PBEsol run on PtCoMnTi in F-43m, Sc_Ti, 1-in-8 replacement finished: N(E) within ~0.4 eV of E_F = 0.851 states/eV per atom, near-E_F spin polarization = -10.72 %, net μ_spin per cell = 42.44 μB, largest local spin magnetic moment μ_spin = 3.545 μB
r²SCAN run on Ru2CoPtAl4 in Cmmm finished: N(E) within ~0.4 eV of E_F = 0.382 states/eV per atom, near-E_F spin polarization = -3.47 %, largest local spin magnetic moment μ_spin = 0.896 μB
r²SCAN run on Ta2ZrHfGe2 in I4mm, W_Ta, 1-in-10 replacement finished: N(E) within ~0.4 eV of E_F = 0.374 states/eV per atom
LDA run on Ba4C4BrCl in C2 (remark: doubtful: the average over energy may be far from the value at the Fermi level itself, and can even change the other way) finished: N(E) within ~0.4 eV of E_F = 0.362 states/eV per atom
HSE12s run on PdTiMg in P4/nmm finished: N(E) within ~0.4 eV of E_F = 0.493 states/eV per atom
HSE06 run on Ni3Si (trinickel silicide) in P63/mmc finished: N(E) within ~0.4 eV of E_F = 0.372 states/eV per atom
HSE06 run on CoTi4Zr in P4/mmm, Hf_Zr, 1-in-4 replacement finished: N(E) within ~0.4 eV of E_F = 0.809 states/eV per atom, near-E_F spin polarization = 1.95 %, net μ_spin per cell = 1.27 μB, largest local spin magnetic moment μ_spin = 1.624 μB
optPBE-vdW run on beta′-Mg9Si5 finished: N(E) within ~0.4 eV of E_F = 0.103 states/eV per atom
PBEsol run on SnIn4Ag3 in P3m1 (remark: doubtful) finished: N(E) within ~0.4 eV of E_F = 0.369 states/eV per atom
SG4 run on Al9Mg5 in R-3m finished: N(E) within ~0.4 eV of E_F = 0.416 states/eV per atom
PBEsol run on Rh6MnCr in P-6m2, neutral Cr_Rh (site 2 of 2), supercell of 24 atoms (remark: doubtful) finished: N(E) within ~0.4 eV of E_F = 1.079 states/eV per atom, near-E_F spin polarization = 17.57 %, net μ_spin per cell = 4.233 μB, largest local spin magnetic moment μ_spin = 2.670 μB
r²SCAN run on GaPd4Y5 in P4/mmm, neutral Va_Ga, supercell of 40 atoms finished: N(E) within ~0.4 eV of E_F = 0.591 states/eV per atom
PBEsol run on V3CaSb4 in Fmmm, Sn_Sb (6-fold site), 1-in-16 replacement finished: N(E) within ~0.4 eV of E_F = 0.724 states/eV per atom
HSE06 run on Sn5Ge4Si3 in Cm, Tl substituting for Sn (next to 1 Ge and 3 Sn), 1 in 15 finished: N(E) within ~0.4 eV of E_F = 0.099 states/eV per atom
HSE06 run on MgV2O4 in Imma, Ag substituting for Mg, 1 in 4 finished: N(E) within ~0.4 eV of E_F = 0.098 states/eV per atom, near-E_F spin polarization = 100 %, net μ_spin per cell = 15 μB, largest local spin magnetic moment μ_spin = 1.704 μB
PBEsol run on VNb2Ge6 in C222 finished: N(E) within ~0.4 eV of E_F = 0.414 states/eV per atom
PBEsol run on Fe2MnSi in Fm-3m, Pd_Si, 1-in-8 replacement finished: N(E) within ~0.4 eV of E_F = 0.933 states/eV per atom, near-E_F spin polarization = 67.28 %, net μ_spin per cell = 20.47 μB, largest local spin magnetic moment μ_spin = 2.387 μB
PBEsol+D3(BJ) run on InCuLa in P31m finished: N(E) within ~0.4 eV of E_F = 0.683 states/eV per atom
vdW-DF2 run on Pt2VSe4Te2 in C2/m, S_Te, 1-in-6 replacement finished: N(E) within ~0.4 eV of E_F = 0.447 states/eV per atom, near-E_F spin polarization = 41.07 %, net μ_spin per cell = 3.432 μB, largest local spin magnetic moment μ_spin = 1.532 μB
r²SCAN run on RhRu in P-3m1 finished: N(E) within ~0.4 eV of E_F = 1.160 states/eV per atom
vdW-DF3-opt2 run on AlNb4C3 in P63/mmc finished: N(E) within ~0.4 eV of E_F = 0.321 states/eV per atom
HISS run on Cu3Au-type SnNi3, Ti_Sn, 12.5% Ti doping finished: N(E) within ~0.4 eV of E_F = 0.327 states/eV per atom
PBEsol run on TiNbMo6 in Amm2, neutral Ti-on-Mo antisite (site 1 of 4), 32-atom cell finished: N(E) within ~0.4 eV of E_F = 0.702 states/eV per atom
rev-vdW-DF2 run on In3Sr9O2 in P-3m1 finished: N(E) within ~0.4 eV of E_F = 0.816 states/eV per atom